DFT results

Task: estimate the PBE+D3(BJ) result for ordered Sn0.125Ge0.125Si0.75O2 [#5] (remark: doubtful: it includes the strain energy of another functional's geometry).
Answer: mixing energy relative to GeSi3O8 and SnSi3O8 in the C2 structure 2.360 meV/atom